Calculated properties

HISS gives a regular Si-Ge bond near the interface of SiO2 on Ge(001) (0.2 Å into the amorphous SiO2 from interface 2, total charge 0, reaction: Si-Ge + HF → Si-F + H-Ge) (remark: one path at one site in one model; an end point may not be fully relaxed; the path dips below its start; not checked against measurements) an initial-state energy relative to the isolated neutral site and gas-phase HF of -0.11 eV.
r2SCAN meta-GGA predicts that a defect pair of an oxygen self-interstitial and aluminum-site gallium in alpha-Al2O3 in R-3c (charge +1, C1 symmetry, atom: the defect's O, with 1 O and 1 Al as neighbours) has a highest local vibrational mode (LVM) frequency with only this atom allowed to move of 823 cm^-1, a middle principal Einstein frequency of the atom with the rest of the lattice held fixed of 601 cm^-1 and a lowest principal Einstein frequency of the atom with the rest of the lattice held fixed of 370 cm^-1.
r2SCAN ΔSCF gives a defect pair of a substitutional carbon atom and a substitutional bismuth atom in Ge (at the measured lattice, charge +1, atom: Bi with 1 C at 2.39 Å and 3 Ge at 2.73 Å, part of the defect) (remark: such values missed their lab check, which had only other elements; one k-point can split like atoms by about 0.3 eV; the frozen core may make Bi's shifts too large; less sure, as charge may have moved towards the hole) a Bi 4f binding energy minus that of bismuth substituting for germanium in charge state +1 of 0.21 eV and a Bi 4f XPS shift due to final-state effects (referenced to bismuth substituting for germanium in the +1 charge state) of -0.01 eV.
HSE06 + transition-state theory with r2SCAN prefactors predicts that H interstitial in amorphous In-Zn-O (In:Zn = 2:1) (N = 168 atoms, sample 4) (remark: a learned potential made the glass; the activation energy is too high, to judge by measurements) has a base-10 logarithm of the defect diffusivity in cm²/s at 100 °C in the +1 charge state of -17.5, a base-10 logarithm of the defect diffusivity in cm²/s at 200 °C in the +1 charge state of -14.2, a base-10 logarithm of the defect diffusivity in cm²/s at 300 °C in the +1 charge state of -12.1 and a base-10 logarithm of the defect diffusivity in cm²/s at 400 °C in the +1 charge state of -10.7.
HSE06 hybrid DFT predicts that a defect pair of aluminum-site magnesium and aluminum-site calcium in AlN (aluminum nitride) (charge -1, spin 1/2, about Cs symmetry, nucleus: Mg with 4 N at 2.00 to 2.08 Å, part of the defect, 2.08 Å from the atom with the most spin) (remark: the isotropic part lacks core polarization) has a smallest-magnitude principal value of the ²⁵Mg hyperfine tensor of 2.45 MHz, a principal value of A(²⁵Mg) with the second-largest magnitude of 3.52 MHz and a largest-magnitude ²⁵Mg A-tensor eigenvalue of 3.61 MHz.
r2SCAN+rVV10 predicts that Sr-doped antipolar o-ZrO2 (Pbca), Sr on 3.12% of cation sites, 1.56% compensating and 3.12% uncompensated V_O as fractions of O sites (relaxed lattice parameters and positions (zero stress), one Zr31SrO61 SQS, no configurational averaging) has an effective coordination of Sr atoms of 5.7, a mean interatomic distance from Sr to its bonded neighbors of 2.463 Å, an effective coordination of Zr atoms of 6.5, a mean interatomic distance from Zr to its bonded neighbors of 2.145 Å, an effective coordination of O atoms of 3.4 and a mean interatomic distance from O to its bonded neighbors of 2.145 Å.
PBEsol on r2SCAN geometries predicts that substitutional Y on the Ta site in amorphous Ta39Al14N47 (averaged over sites) (remark: not checked against measurements; a learned potential made the glass; some hops don't start from their lowest state; sites were chosen for an easy hop of the host's atom) has an energy gained on bringing a Ta vacancy from far away to a neighbouring site of 0.18 eV, a migration barrier into a neighboring Ta vacancy of 0.88 eV and a vacancy-mechanism activation energy referenced to Ta self-diffusion, ΔEm − Eb with Eb positive for attraction of -1.09 eV.
PBE0-D3(BJ) on r2SCAN+rVV10 geometries gives one Ne atom in LaAlO3 (amorphous) (deepest energy well in a single cell, centered 2.56 Å from the closest atom of the undisturbed matrix, with a closest contact of 2.64 Å between Ne and O) (remark: not checked against measurements; a learned potential made the glass) an insertion energy (from the gas phase, negative when bound) of 0.44 eV.
r2SCAN with HSE06 band edges predicts that aluminum-site potassium in ordered Sc0.125Al0.875N in Cm (alloy with ordered site occupancy, 2a crystallographic site with 4 adjacent nitrogen atoms, 1.91 Å away on average, μi set to the energy per atom of each pure element) (remark: a lower state may be missing; not converged with the cell's size; not checked against measurements) has a defect formation energy at mid-gap of 7.19 eV and a favoured charge state with the Fermi energy at the middle of the band gap of -2 e.
RPBE ΔSCF on r2SCAN+rVV10 geometries gives a Ni atom (in C3NiO3; bonded to 3 C, and to 3 Ir of the surface) of the adsorbed product of the step Ni(CO)4 → Ni(CO)3* + CO* on bare Ir(111) (coverage 0.98 per nm²) (remark: its lab check passed, but had no case like this; its calibration, in a metal, may not carry over; the product may have lower forms; less sure for a transition metal in a compound) a binding energy of the Ni 2p3/2 photoemission line (zero at the Fermi level, calibrated using one measured line) of 852.98 eV.
r2SCAN-D4//ωB97X-D3(BJ) gives the dissociative ionization of TeH(hmds) in the gas phase forming the TeH⁺ fragment ion, neutral bis(trimethylsilyl)amido and 2 electrons (hmds: bis(trimethylsilyl)amido) (remark: not checked against measurements) a 0 K thermochemical threshold energy of 11.11 eV.
optB88-vdW//rev-vdW-DF2 predicts that Zn(C2H5)2Cl/W(110) (remark: the same calculation in rev-vdW-DF2 missed its lab check; a bond is so stretched that an adsorbate may be little more than its pieces; some starts fell apart, so it may be short-lived) has a ΔEf [Zn(s), CH4(g), HCl(g), H2(g) reference] of 1.48 eV.
transition-state theory on HSE06-D3(BJ)//r2SCAN+rVV10 gives the etch step (*N)2(*NH)SiF + HF(g) → (*N)2SiF2···*NH2 (HF adding across the Si-N back bond (to *NH), with a neighbouring group of the surface as the proton's relay) on β-Si3N4(0001) terminated with 6.0 NH2/nm² and 6.0 NH/nm² (1.50 nm² surface cell) (remark: r2SCAN+rVV10 missed its lab check on barriers; a higher saddle may lie on the way; other bonds change too) a log10 of the reaction rate per free site (s⁻¹) from the gas at 1 Torr and 250 °C of -5.0, a log10 of the reaction rate per free site (s⁻¹) from the gas at 1 Torr and 600 °C of -2.3, a log10 k_ads→TS (s⁻¹) at 25 °C, adsorbed state as reactant of -11.5, a log10 k_ads→TS (s⁻¹) at 250 °C, adsorbed state as reactant of -1.5 and a log10 k_ads→TS (s⁻¹) at 600 °C, adsorbed state as reactant of 3.9.
optB86b-vdW gives a bilayer of HfSSe (S-Hf-Se from the bottom) on HfSSe (Se-Hf-S from the bottom) in AcB BaC stacking (site letters run upward through the stack, cations lowercase and anions uppercase) (remark: not checked against measurements; sensitive to the choice of valence shells) a stacking energy relative to AcB CbA of 50.10 meV per unit cell and a van der Waals gap (distance between facing atomic planes) of 3.496 Å.
r2SCAN+rVV10 predicts that a surface Zn atom (bonded to O and 2 F, and to N of the adsorbate; 0.1 Å below the adsorbate-free surface's top heavy atom) beside intact adsorbed SiMe3(NMe2) on fluorinated ZnO(10-10) surface of wurtzite, 11.9 F per nm² (coverage 0.75 × 10¹⁴ cm⁻²) (remark: the surface is metastable, as it has a lower form; a bond of the surface opens) has a r(Zn-O) of 1.92 Å, a shortest Zn–F bond of 1.95 Å, a largest bond length d(Zn–F) of 1.98 Å and a Zn–N bond length to the adsorbate of 2.02 Å.
B3LYP-D4/C-PCM predicts that the first transition state in the aqueous cleavage of the Si-O bond of Si(OH)F2-OH by F⁻ with NH4⁺ (3 further explicit waters, etchant at 1 mol/L, its parts already together, associative path; at this point: Si-F forms) has a Si-O bond distance (bond to the leaving group) of 1.607 Å, an abs(ν_imag) of 111 cm^-1, a bond-forming Si–F distance of 2.433 Å and a forming bond–leaving group bond angle of 86 deg.